First-principles data

Crystal	Symmetry	Case	Functional	Strain along the (0001) plane normal [%]
α-Ti	P63/mmc	+0.8% biaxial strain in the (0001) plane	PBEsol	-0.698
NiAs-type SnIr	-	+0.8% (0001) biaxial strain	PBEsol	-0.670
AlN	-	+2.4% (0001) biaxial strain	PBEsol	-1.605
4H-Ag	-	-3% (0001) biaxial strain	PBEsol	2.288